{"compound": "Si2GeN4", "space_group": "P1", "system": "neutral N vacancy (site 8 of 16), 28-atom cell", "method": "PBE+D3(BJ)", "calculated largest gap near E_F [eV]": 1.810, "calculated energy of the lowest unoccupied state relative to the highest occupied state [eV]": 0.546}